Calculations on an O atom (bonded to 2 In and 1 Ga; 2.47 Å from the defect) at interstitial H (charge +1; as a hydroxyl; nearest metals Ga at 2.4 Å, Ga at 2.6 Å, In at 2.7 Å, In at 2.8 Å and In at 2.8 Å) in InGaZnO4 (amorphous) with r2SCAN meta-GGA (remark: not checked against measurements; a learned potential made the glass; without the cell's charged background, about 0.2 eV higher per unit of positive charge; with the core hole its sign may differ) yield an initial-state O 1s core-level binding energy shift relative to the O average in the defect-free film of -0.12 eV and an O 1s binding energy shift in the initial-state approximation, relative to the same atom without the defect of 0.26 eV.